NiPdSe2 in Pnnm, orthorhombic
functional: SevenNet-l3i5 (machine-learned potential)
excess enthalpy over a mechanical mixture of P63/mmc PdSe and P63/mmc NiSe: 6.150 meV/atom